Cs2Li4Br5Cl (space group I-42m) was studied in HISS+SOC, where its directional harmonic mean hole mass ⟨1/mh*⟩⁻¹ equals 1.304 m_0, its VRH shear modulus G equals 9.29 GPa, its Young's modulus (Voigt–Reuss–Hill average) equals 24.02 GPa, its maximum zone-centre phonon frequency ω_max of the modelled cell equals 377.4 cm⁻¹, its enthalpy of mixing ΔH_mix from the P-4m2 end members CsLi2Br3 and CsLi2Cl3 equals -4.219 meV atom⁻¹ and its νH equals 0.293.
Within mBJ, LiScAuIn (space group F-43m) is found to have a directional harmonic mean hole mass ⟨1/mh*⟩⁻¹ of 0.417 m_0.
Ca2LaTaO6 (space group P21/c) was studied in r2SCAN+D3(BJ)-ATM, where its directional harmonic mean hole mass ⟨1/mh*⟩⁻¹ equals 3.144 m_0.
Al4P2AsSb (space group #111) was studied in LDA, where its directional harmonic mean hole mass ⟨1/mh*⟩⁻¹ equals 0.254 m_0.
Within PBEsol, BaSr2MgTe4 (space group #10) is found to have a directional harmonic mean hole mass ⟨1/mh*⟩⁻¹ of 0.305 m_0, a VRH shear modulus G of 19.82 GPa, a Young's modulus (Voigt–Reuss–Hill average) of 50.39 GPa, a νH of 0.271 and a polycrystalline longitudinal sound velocity of 3.553 km s⁻¹.
Within PBEsol, LiGaSnS4 (space group #82) is found to have a directional harmonic mean hole mass ⟨1/mh*⟩⁻¹ of 0.806 m_0, a VRH shear modulus G of 15.50 GPa, a Young's modulus (Voigt–Reuss–Hill average) of 39.05 GPa, an elastic tensor component C11 of 38.92 GPa and an elastic tensor component C12 of 12.58 GPa.
RaAlO6I (space group #149) was studied in LDA, where its directional harmonic mean hole mass ⟨1/mh*⟩⁻¹ equals 1.952 m_0, its VRH shear modulus G equals 48.66 GPa, its Young's modulus (Voigt–Reuss–Hill average) equals 126.6 GPa, its elastic tensor component C11 equals 211.5 GPa and its elastic tensor component C12 equals 89.43 GPa.
AuAlS2 (space group P2/c) was studied in N12, where its directional harmonic mean hole mass ⟨1/mh*⟩⁻¹ equals 0.381 m_0, its VRH shear modulus G equals 38.01 GPa, its Young's modulus (Voigt–Reuss–Hill average) equals 99.44 GPa, its νH equals 0.308 and its polycrystalline longitudinal sound velocity equals 4.558 km s⁻¹.
SrSnTe2 (space group R-3m) was studied in WC, where its directional harmonic mean hole mass ⟨1/mh*⟩⁻¹ equals 0.346 m_0.
Within TASK, Au2CdSiSe3Te (space group #8) (remark: doubtful) is found to have a directional harmonic mean hole mass ⟨1/mh*⟩⁻¹ of 0.540 m_0.
Within WC, CsRb2As (space group #225) is found to have a directional harmonic mean hole mass ⟨1/mh*⟩⁻¹ of 0.804 m_0.
Within r2SCAN, Zn2ZrTiO6 (space group #146) is found to have a directional harmonic mean hole mass ⟨1/mh*⟩⁻¹ of 2.618 m_0.
BeO2 (space group Pa-3) was studied in TPSS (remark: doubtful), where its directional harmonic mean hole mass ⟨1/mh*⟩⁻¹ equals 1.075 m_0.
Within r2SCAN, Mg6ZrS8 (space group #225) is found to have a directional harmonic mean hole mass ⟨1/mh*⟩⁻¹ of 0.638 m_0.
AuPbAs (space group #160) was studied in r2SCAN (remark: doubtful: the gap is so narrow that the bands may be inverted), where its directional harmonic mean hole mass ⟨1/mh*⟩⁻¹ equals 0.193 m_0.
Mg2Pb4S3Se3 (space group #8) was studied in r2SCAN, where its directional harmonic mean hole mass ⟨1/mh*⟩⁻¹ equals 0.388 m_0.
K2Ca2I5Br (space group #1) was studied in r2SCAN+rVV10 (remark: doubtful), where its directional harmonic mean hole mass ⟨1/mh*⟩⁻¹ equals 1.379 m_0.
Cd2Si2PSb2As (space group #5) was studied in PBEsol (remark: doubtful: the gap is so narrow that the bands may be inverted), where its directional harmonic mean hole mass ⟨1/mh*⟩⁻¹ equals 0.082 m_0.
Within HSE06, BaSr3S4 (space group Cmmm) is found to have a directional harmonic mean hole mass ⟨1/mh*⟩⁻¹ of 0.545 m_0.
KSnAs (space group #156) was studied in vdW-DF, where its directional harmonic mean hole mass ⟨1/mh*⟩⁻¹ equals 0.356 m_0.
Within r2SCAN, Cs4Mg2Zn2As3P (space group #42) is found to have a directional harmonic mean hole mass ⟨1/mh*⟩⁻¹ of 0.611 m_0, a VRH shear modulus G of 16.12 GPa, a Young's modulus (Voigt–Reuss–Hill average) of 38.16 GPa, a νH of 0.183 and a polycrystalline longitudinal sound velocity of 3.021 km s⁻¹.
Within r2SCAN+SOC, RaCaSe2 (space group #166) is found to have a directional harmonic mean hole mass ⟨1/mh*⟩⁻¹ of 0.442 m_0.
Pb3Zn2Se2Te3 (space group #160) was studied in r2SCAN, where its directional harmonic mean hole mass ⟨1/mh*⟩⁻¹ equals 0.334 m_0.
Within r2SCAN+D3(BJ), KHI2 (space group #166) is found to have a directional harmonic mean hole mass ⟨1/mh*⟩⁻¹ of 0.962 m_0.
Within BEEF-vdW, KRhTe2 (space group #166) (remark: doubtful) is found to have a directional harmonic mean hole mass ⟨1/mh*⟩⁻¹ of 0.635 m_0.
HgPb2Cl4 (space group #12) was studied in rev-vdW-DF2, where its directional harmonic mean hole mass ⟨1/mh*⟩⁻¹ equals 0.574 m_0, its VRH shear modulus G equals 3.60 GPa, its Young's modulus (Voigt–Reuss–Hill average) equals 9.45 GPa, its νH equals 0.315 and its polycrystalline longitudinal sound velocity equals 1.645 km s⁻¹.
SrZnO2 (strontium zinc oxide) (space group #152) was studied in BEEF-vdW, where its directional harmonic mean hole mass ⟨1/mh*⟩⁻¹ equals 2.948 m_0, its VRH shear modulus G equals 27.55 GPa, its Young's modulus (Voigt–Reuss–Hill average) equals 74.84 GPa, its elastic tensor component C11 equals 133.5 GPa and its elastic tensor component C12 equals 83.94 GPa.
Within r2SCAN+D3(BJ), MgAcSiBr (space group #166) is found to have a directional harmonic mean hole mass ⟨1/mh*⟩⁻¹ of 0.716 m_0.
GaAl4N5 (space group I4/m) was studied in rSCAN, where its directional harmonic mean hole mass ⟨1/mh*⟩⁻¹ equals 0.585 m_0.
PbBi2S4 (space group R-3m) was studied in rVV10, where its directional harmonic mean hole mass ⟨1/mh*⟩⁻¹ equals 0.418 m_0, its VRH shear modulus G equals 23.85 GPa, its Young's modulus (Voigt–Reuss–Hill average) equals 60.04 GPa, its elastic tensor component C11 equals 90.89 GPa and its elastic tensor component C12 equals 27.47 GPa.
Within r2SCAN, Ba2SrAl2AsP3 (space group #8) (remark: doubtful) is found to have a directional harmonic mean hole mass ⟨1/mh*⟩⁻¹ of 0.436 m_0.
Within PBEsol, FrCs3I4 (space group Cmmm) (remark: doubtful) is found to have a directional harmonic mean hole mass ⟨1/mh*⟩⁻¹ of 1.114 m_0.